Task: estimate the rev-vdW-DF2 result for Hf(N(CH3)2) on the Hf/N-terminated HfN(100) surface (remark: this method missed its lab check; the program warned about an electronic state).
Answer: formation energy relative to Hf(s), CH4(g), NH3(g) and H2(g) 1.98 eV

Task: estimate the transition-state theory on optB88-vdW//r2SCAN+rVV10 result for the reaction O-H* + RuO4 → O-RuO3(OH)* at a full inhibitor layer of acetic acid (bound by AcOH + OH* → C2H3O2* + H2O; 3.4 per nm²), less one molecule per cell, on a-SiO2 with an OH site density of 4.1 sites/nm² (supercell area 1.45 nm², p_gas = 10 Pa) (remark: not checked against measurements; one patch of a glass that a learned potential made; the slab has a lower form; with estimated vibrations).
Answer: log10 of the forward rate constant from the adsorbed state (s⁻¹) at 250 °C 0.1

Task: estimate the r2SCAN result for the 9 non-hydroxyl O atoms (those within 4 Å of the defect) at interstitial H (charge -1; as a hydroxyl; nearest metals Zn at 2.5 Å, Ga at 2.5 Å, In at 2.6 Å, In at 2.7 Å and Zn at 3.0 Å) in amorphous InGaZnO4 with a low mass density of 5.24 g cm⁻³ (remark: not checked against measurements; a learned potential made the glass; metals trap two of the electrons, and in HSE06 such forms are almost never as stable as charge +1; includes a lasting rearrangement of the glass; without the cell's charged background, about 0.2 eV higher per unit of positive charge).
Answer: initial-state ⟨EB(defect) − EB(no defect)⟩ for the O 1s level of the same atoms -0.01 eV

Q: What does r2SCAN+rVV10 give for rs-GaN doped with 2.08 cation% Zn and 2.08 anion% O (stress-free, Ga47ZnN47O SQS supercell, one configuration) (remark: the same calculation in HSE06 missed its lab check)?
A: The computed band gap (counting any defect levels) is 1.2 eV.

Q: What does rev-vdW-DF2 give for the reaction Rh(acac)2* → Rh(CH3C(O)CHC(CH2)O)(acac)* + H* on Si-terminated MnP-type RhSi(011) (axes b < a < c) (acac: acetylacetonate)?
A: The length of the breaking C-H bond in the transition state is 1.51 angstrom, the abs(ν_imag) at the TS, rigid slab is 959 1/cm, the Q_ads^TS (Bader, net) is -2.13 e and the zero-point vibrational energy correction to the forward reaction barrier is -0.16 eV.

Task: estimate the ωB97M-V//ωB97X-D3(BJ) result for gaseous TeMe(SMe) (name: (methanethiolato)(methyl)tellurium).
Answer: Te 5p component of the MO hosting the attached electron after geometry relaxation of the anion 55 %, S 3p component of the MO hosting the attached electron after geometry relaxation of the anion 37 % and root-mean-square orbital radius r_rms of the excess electron (relaxed anion) 2.4 angstrom

Q: What does B2GP-PLYP-D3(BJ)//ωB97X-D3(BJ) give for the gas-phase dissociative electron attachment e⁻ + GaCl2(AsH3) → GaCl2⁻ + AsH3 (remark: not checked against measurements)?
A: The thermodynamic energy threshold E_thr at 0 K is -2.62 eV.

Q: What does LDA give for antipolar orthorhombic (Pbca) Hf0.5Zr0.5O2 with In on 18.8% of the cation sites and compensating vacancies on 4.69% of the O sites (stress-free, one quasi-random Hf13Zr13In6O61 cell) (remark: not checked against measurements; the polar phase is strongly distorted; a more distorted form of the stress-free polar phase is lower)?
A: The E − E_Pca2_1 is -23.4 meV per formula unit.